AgAuIn₂Te₈ [P1̄] by HSE06 hybrid DFT (remark: doubtful: the cell and its end members may not have kept one structure) => mixing enthalpy with respect to C2/m AuInTe₄ and C2/m AgInTe₄ -1.054 meV per atom